Computed values

Within SevenNet-0+D3(BJ) (machine-learned potential), LaP2 (Cc) is found to have an E_f of -1.15 eV/atom. CaPtGe (Imm2) was studied in DFT-PBEsol, where its average DOS within approximately ±0.4 eV of the Fermi level equals 0.376 states/eV per atom.